Formula & Space group & System & Theory & Average DOS within approximately ±0.4 eV of the Fermi level [states/eV per atom] \\
\hline
Nb$_4$B$_2$SnAs & P-6m2, #187 & vanadium-for-niobium substitution (site 1 of 2), 1 of 16 replaced & BEEF-vdW & 0.374 \\
VCu$_2$Se$_3$S & Cm, #8 & - & HSE06+D3(BJ) & 0.439 \\
lanthanum iridium indium arsenide (La$_2$Ir$_4$InAs$_3$) & P-4m2, #115 & neutral vacancy on the arsenic sublattice (5-fold site), 30-atom supercell & optPBE-vdW & 0.461 \\
intermetallic TiCuAl & I4mm, #107 & zinc-for-copper substitution, 1 of 9 replaced & HSE06 & 0.447 \\